Computed values

Crystal; Symmetry; Functional; Result
Dy contact on AlN(000-1); -; DFT-r2SCAN; interface energy 0.08 J/m²
Sr2Au2Ga3; C2/m, #12; DFT-r2SCAN; "field gradient Vzz (Au) 23.4 ×10²¹ V/m²; field gradient's asymmetry (Au) 1"